GFN1-xTB (tight binding) gives InAl3AsP3 (Cm, #8) a highest zone-centre vibration of the computed cell of 414.3 cm⁻¹.
LDA predicts that MgVPO6 (Cm) has a highest zone-centre vibration of the computed cell of 1178 cm⁻¹.
PET-OMat-S (machine-learned potential) predicts that Tl2SeS (Ima2, #46) has a highest zone-centre vibration of the computed cell of 252.2 cm⁻¹ and an energy of mixing from TlSe and TlS in the I4/mcm structure of 3.883 meV/atom.
SevenNet-l3i5+D3(BJ) (machine-learned potential) predicts that Co4Si3Ge (R3, #146) has a highest zone-centre vibration of the computed cell of 422.5 cm⁻¹ and an energy of mixing from CoSi and CoGe in the P213 structure of 11.61 meV/atom.
GGA-PBEsol gives wurtzite tin monocarbide a highest zone-centre vibration of the computed cell of 639.7 cm⁻¹.
rVV10 predicts that AlBN2 (Amm2, #38) has a highest zone-centre vibration of the computed cell of 1290 cm⁻¹.
r²SCAN gives Al2Ga2P3As (Cm) a highest zone-centre vibration of the computed cell of 438.7 cm⁻¹ and an energy of mixing from Ga4P3As and Al4P3As in the Cm structure of 6.647 meV/atom.
SevenNet-0 (machine-learned potential) predicts that Li4Fe4S4Te3Se (P3m1) has a highest zone-centre vibration of the computed cell of 425.7 cm⁻¹ and an energy of mixing from LiFeSSe and LiFeSTe in the P3m1 structure of 5.425 meV/atom.
GGA-PBEsol predicts that a 2D sheet of zirconium(IV) selenide has a highest zone-centre vibration of the computed cell of 256.8 cm⁻¹.
GGA-PBEsol gives YGaAl2O6 (R32, #155) a highest zone-centre vibration of the computed cell of 768.2 cm⁻¹.
r²SCAN gives Y2Sc3Al2InN8 (Pmm2) a highest zone-centre vibration of the computed cell of 719.8 cm⁻¹.
GGA-PBE predicts that NaLi7O4 (P-43m, #215) has a highest zone-centre vibration of the computed cell of 653.6 cm⁻¹ and an energy of mixing from Li2O and Na2O in the Fm-3m structure of 64.34 meV/atom.
GGA-PBEsol gives MgZn3O4 (Pm-3m, #221) a highest zone-centre vibration of the computed cell of 474.7 cm⁻¹ and an energy of mixing from MgO and ZnO in the Fm-3m structure of -6.229 meV/atom.
GGA-PBE predicts that CuAu-ordered AlGaN2 has a highest zone-centre vibration of the computed cell of 687.9 cm⁻¹ and an energy of mixing from AlN and GaN in the F-43m structure of 2.258 meV/atom.
MACE-MPA-0 (machine-learned potential) predicts that TaSbNbAsO10 (Amm2, #38) has a highest zone-centre vibration of the computed cell of 915.4 cm⁻¹.
MACE-MPA-0 (machine-learned potential) predicts that Si3GeN4O2 (P1, #1) has a highest zone-centre vibration of the computed cell of 1021 cm⁻¹ and an energy of mixing from Si2N2O and Ge2N2O in the Cmc21 structure of 2.099 meV/atom.